First-principles data

PbCO2Cl [C2/m, #12], (110) face, 16.6 Å thick film | HSE12s | ionization potential: 7.62 eV
Po3Bi2 [R-3m, #166], nanosheet, 2L | HSEsol | ionization potential: 5.00 eV